1. HfTiS2Se2 (C2), at the lattice parameters of HfSnS2Se2: PBEsol calculated electronic band gap 1.36 eV
2. MgZn3S2Se2 (P3m1), +3% [1-100] uniaxial strain: PBE0@PBE calculated electronic band gap 3.27 eV
3. HfVNb2N4 (P2/m), at the lattice parameters of HfTaNb2N4: LDA calculated electronic band gap 0.00 eV
4. Ti3Se2O4 (C2), -1.5% biaxial strain in the (001) plane: PBE0 calculated electronic band gap 3.06 eV
5. TaMo3S4Se4 (P3m1): r2SCAN calculated electronic band gap 0.00 eV
6. CdZn2Te3 (P3m1): HSE06+D3(BJ) calculated electronic band gap 1.61 eV
7. Mo2SiGe3 (Pm), under 10 GPa pressure: PBEsol calculated electronic band gap 0.00 eV
8. Ge3Si5 (P3m1), -1.5% biaxial strain in the (0001) plane: GW (G0W0 from PBE) calculated electronic band gap 0.77 eV
9. Al2PAs (P3m1): GW (G0W0 from PBE) calculated electronic band gap 2.41 eV
10. Li4ZrS3O (Cmc2_1), +0.8% [100] uniaxial strain: PBE calculated electronic band gap 2.61 eV
11. LiPdGaF6 (P-31c): PBEsol calculated electronic band gap 0.00 eV
12. TaNbC (P3m1): rSCAN calculated electronic band gap 0.00 eV
13. KO3Br (R3m), -3% equibiaxial strain in (0001): GW (G0W0 from PBE) calculated electronic band gap 6.54 eV
14. BiRuO3 (P4mm): PBEsol calculated electronic band gap 0.00 eV
15. MoWS2Te2 (P-6m2), +1.5% equibiaxial strain in (0001): PBE+D3(BJ) calculated electronic band gap 0.00 eV
16. CaY6Li (P-6m2): LDA (VWN) calculated electronic band gap 0.00 eV
17. LuGa2AlS6 (R3), biaxially strained by +4.5% in the (0001) plane, cell otherwise fixed: rev-vdW-DF2 calculated electronic band gap 0.80 eV
18. MnFe3Pd2Ni2 (P4mm): PBE calculated electronic band gap 0.00 eV
19. antimony (P6/mmm), under 1 GPa pressure: MS2 calculated electronic band gap 0.00 eV [experiment: Sb (amorphous) at ambient pressure: band gap 0.1 eV]
20. MgZnO2 (P3m1), ordered, space group P3m1, 50% unlike pairs: LDA calculated electronic band gap 1.64 eV [experiment: Mg0.5Zn0.5O (alloy): band gap 4.5 eV (film)]
21. SbOCl3 (P42/mnm), at 1.5 GPa: r2SCAN+rVV10 calculated electronic band gap 1.91 eV
22. hydrogen chloride (I4mm), under 2 GPa pressure: GW (G0W0 from LDA) calculated electronic band gap 8.06 eV
23. MgZnTe2 (P3m1), +1% equibiaxial strain in (0001): GLLB-SC calculated electronic band gap 1.98 eV
24. Al4N3P (P-6m2): r2SCAN+rVV10 calculated electronic band gap 1.38 eV